Simulation summary

| Formula | Symmetry | Case | Method | Remark | Result |
|---|---|---|---|---|---|
| MnFe₃Ni | Fmm2 | - | PBEsol+DMFT | - | max. long-lived d moment (PM state) 1.828 Bohr magnetons; largest instantaneous d-shell magnetic moment 2.579 Bohr magnetons |
| Rb₂CrF₅ | P4/mmm | Se_F (2-fold site), 1 in 20 | r2SCAN+rVV10 | - | net magnetic moment of the simulation cell (spin only) 0.992 Bohr magnetons; largest local magnetic moment (spin contribution) 2.508 Bohr magnetons |
| YSc₂Cu | - | film, in (110) orientation,, about 8 Å thick (on the ordered crystal's own axes), with Hf for the outermost Sc | optB88-vdW | doubtful | work function 3.25 eV |
| Hg₃Zn₃SeTe₅ | Pm | Au_Hg (site 3 of 3), 1 in 6 | HSE06 hybrid DFT | - | calculated largest gap near EF 0.329 eV; calculated electronic gap between occupied and empty levels 0.000 eV |